| Crystal | Symmetry | System | Theory | Photon energy at which the absorption coefficient reaches 10 μm⁻¹ [eV] | Power reflection coefficient at 589 nm [%] | 589 nm refractive index | k at 589 nm | 193 nm refractive index | k at 193 nm |
|---|---|---|---|---|---|---|---|---|---|
| BeMnS2 | I-42d | - | mBEEF | 3.169 | 18.71 | 2.525 | 0.000 | 2.429 | 1.156 |
| LiSbO2 | P4/nmm | - | MGGAC | 1.618 | 19.97 | 2.340 | 0.735 | 1.487 | 1.208 |
| TlSe-type indium(II) telluride | - | ε_[001] = +0.8%, uniaxial | SCAN | 1.817 | 43.91 | 4.723 | 0.963 | 1.002 | 2.181 |
| Sr4GeSeI2 | P2/m | - | HSE06 | 1.821 | 23.58 | 2.669 | 0.712 | 2.040 | 1.043 |